low-density a-InGaZnO4 (ρ = 5.53 g/cm³), O atom (bonded to 3 Ga and 1 Zn at 1.92 to 2.14 Å), defect-free, quenched sample 7 / r²SCAN with semicore states (remark: such values missed their lab check; a learned potential made the glass) / ¹⁷O NMR quadrupolar coupling parameter C_Q 4.29 MHz